DFT results

| crystal | system | method | remark | result |
|---|---|---|---|---|
| Si-Ge bond oxidation in an aqueous medium with HO2⁻ as the oxidant (SiGe represented by a SiF3-GeH3 cluster) | stepwise oxidative pathway, 1 M etchant, 3 added explicit waters | LC-ωPBE-D3(BJ)/SMD//B3LYP-D4 | this method missed its lab check; no saddle was found, so a constrained structure stands in for it | Gibbs energy of the first transition state relative to the separated reactants (Si-O forms, 25 °C) 20.8 kJ/mol |
| 4H-SiC (space group P6₃mc) in which B replaces 6.25% of the Si atoms (3.0×10²¹ cm⁻³) | periodically repeated neutral dopants, h site coordinated by 4 C, r2SCAN lattice constants of the pristine host, site symmetry 3m, no SOC | LAK on r2SCAN geometries | not checked against measurements; another form is close in energy, and other methods may prefer it | shift on doping of the lowest level into which the conduction band edge splits 0.142 eV; spectral weight of the lowest level into which the conduction band edge splits 70 %; shift on doping of the second-lowest level into which the conduction band edge splits 0.457 eV; spectral weight of the second-lowest level into which the conduction band edge splits 22 % |
| a free-standing (-111) film of 5 cation layers cut from monoclinic (P21/c) Hf0.5Zr0.5O2 | Hf and Zr in alternate planes, with 2 × (O replaced by NH) on each face per 44 Å² cell | r2SCAN+rVV10 | not checked against measurements | surface energy (mean of both faces, relative to the crystal and free NH3 and H2O at 0 K) 2.15 J/m2; energy relative to the bulk monoclinic (P21/c) phase and free NH3 and H2O at 0 K 588.8 meV per cation; energy change from the bare film (per O replaced by NH, taking up NH3 and giving off H2O, negative if favorable) 0.983 eV |
| In-Ga-Zn oxide (amorphous, 2:2:1 metal atomic ratio) | O atom (bonded to 2 In, 1 Ga and 1 Zn at 1.98 to 2.22 Å), pristine structure from quench run 6 | r²SCAN | such values missed their lab check; a learned potential made the glass | quadrupole coupling C_Q of ¹⁷O -2.45 MHz; field-gradient asymmetry η 0.65 |